Simulation summary

DD-PBE0 on HSE06 geometries predicts that Fe_i in gallium nitride (GaN) (charge +3, spin 5/2, about C3v symmetry, nucleus: Ga with 4 N at 1.93 to 2.02 Å, 4.21 Å from the atom with the most spin, mean of 3 alike) (remark: the isotropic part lacks core polarization) has an isotropic ⁶⁹Ga hyperfine coupling a of 1.05 MHz and an axial ⁶⁹Ga hyperfine coupling b (A∥ = a + 2b) of 0.78 MHz.
PBEsol on HSE06 geometries gives P on Ga's site in zinc-blende GaAs (F-43m) (charge +1, spin 1/2, about C3v symmetry, nucleus: Ga with 4 As at 2.44 to 2.49 Å, 2.49 Å from the atom with the most spin, mean of 3 alike) (remark: rough, as it's sensitive to the k-mesh; the isotropic part lacks core polarization) an isotropic ⁶⁹Ga hyperfine coupling a of -11.6 MHz and an axial ⁶⁹Ga hyperfine coupling b (A∥ = a + 2b) of 0.38 MHz.
PBEsol on HSE06 geometries gives O_i in monoclinic IGZO (InGaZnO4) (P2/m) (Ga and Zn ordered in rows, charge -1, spin 1/2, about Cs symmetry, nucleus: Ga with 5 O at 1.90 to 1.94 Å, 1.92 Å from the atom with the most spin) (remark: this charge is never the stable one; the state is in doubt; the isotropic part lacks core polarization) an isotropic ⁶⁹Ga hyperfine coupling a of -46.0 MHz and an axial ⁶⁹Ga hyperfine coupling b (A∥ = a + 2b) of 1.61 MHz.
PBEsol on HSE06 geometries gives Mn on Ga's site in β-Ga2O3 (C2/m) (charge 0, spin 2, on the Ga site with 6 O at a mean 2.00 Å, about C1 symmetry, nucleus: Ga with 4 O at 1.83 to 1.87 Å, 3.28 Å from the atom with the most spin, mean of 2 alike) (remark: the isotropic part lacks core polarization) an isotropic ⁶⁹Ga hyperfine coupling a of 9.31 MHz and an axial ⁶⁹Ga hyperfine coupling b (A∥ = a + 2b) of 0.76 MHz.
DD-PBE0 on HSE06 geometries predicts that Sn_Si-Ga_Si in silicon (Si) (charge 0, spin 1/2, about C3v symmetry, nucleus: Ga with 3 Si at 2.36 to 2.37 Å and 1 Sn at 2.66 Å, part of the defect, 2.66 Å from the atom with the most spin) (remark: probably depends on the cell's size; the isotropic part lacks core polarization) has an isotropic ⁶⁹Ga hyperfine coupling a of -1.74 MHz and an axial ⁶⁹Ga hyperfine coupling b (A∥ = a + 2b) of 32.3 MHz.
DFT-HSE06 gives Ga_i in gallium phosphide (GaP) (charge 0, spin 1/2, about Cs symmetry, nucleus: Ga with 3 P at 2.30 to 2.43 Å and 1 Ga at 2.67 Å, part of the defect and with the most spin) (remark: this charge is never the stable one; the state is in doubt; the isotropic part lacks core polarization) an isotropic ⁶⁹Ga hyperfine coupling a of 1760 MHz and an axial ⁶⁹Ga hyperfine coupling b (A∥ = a + 2b) of 80.3 MHz.